First-principles data

indium aluminum nitride (InAl2N3) (P63mc, No. 186) by G0W0@r2SCAN (with r2SCAN's spin-orbit coupling added) → calculated min. direct gap (G0W0, incl. SOC) 2.78 eV, calculated difference between the direct and fundamental band gaps (G0W0+SOC) 0.00 eV
ordered GeTe0.5Se0.5 (R-3m, No. 166) by G0W0@r2SCAN (with r2SCAN's spin-orbit coupling added) → calculated min. direct gap (G0W0, incl. SOC) 0.44 eV, calculated difference between the direct and fundamental band gaps (G0W0+SOC) 0.02 eV
Ag6MgS4 (P42/nmc) by G0W0@r2SCAN (with r2SCAN's spin-orbit coupling added) → calculated min. direct gap (G0W0, incl. SOC) 1.73 eV, calculated difference between the direct and fundamental band gaps (G0W0+SOC) 0.02 eV
cadmium indium sulfide (Cd3In2S6) (P3m1, No. 156) by G0W0@r2SCAN (with r2SCAN's spin-orbit coupling added) → calculated min. direct gap (G0W0, incl. SOC) 1.67 eV, calculated difference between the direct and fundamental band gaps (G0W0+SOC) 0.00 eV
AgAlTeSe (I212121, No. 24) by G0W0@r2SCAN (with r2SCAN's spin-orbit coupling added) → calculated min. direct gap (G0W0, incl. SOC) 2.22 eV, calculated difference between the direct and fundamental band gaps (G0W0+SOC) 0.00 eV
ordered Sn0.75Ge0.25Te (R3m, No. 160) by G0W0@r2SCAN (with r2SCAN's spin-orbit coupling added) → calculated min. direct gap (G0W0, incl. SOC) 0.22 eV, calculated difference between the direct and fundamental band gaps (G0W0+SOC) 0.00 eV
Bi2Mo3O12 (P21/c) by G0W0@r2SCAN (with r2SCAN's spin-orbit coupling added) → calculated min. direct gap (G0W0, incl. SOC) 4.39 eV, calculated difference between the direct and fundamental band gaps (G0W0+SOC) 0.02 eV
yttrium scandium nitride (Y2ScN3) (P-3m1, No. 164) by G0W0@r2SCAN (with r2SCAN's spin-orbit coupling added) → calculated min. direct gap (G0W0, incl. SOC) 1.68 eV, calculated difference between the direct and fundamental band gaps (G0W0+SOC) 0.61 eV